Computed values

W2GeSi in Fm-3m; PBEsol; bulk modulus B: 237 GPa
NbVB4 in Pmmm, 1 + 1 superlattice; PET-OMAD-S (machine-learned potential); bulk modulus B: 244 GPa
LaNiZnGe2 in I-4m2; PBEsol; bulk modulus B: 106 GPa
MnFe3Co2Ni2 in C222; PET-OMat-S (machine-learned potential); bulk modulus B: 114 GPa